Calculated properties

AlNi (space group P4/mmm)
functional: PBEsol
remark: doubtful: the cell and its end members may not have kept one structure
energy of mixing from Al and Ni in the Fm-3m structure: -655.5 meV/atom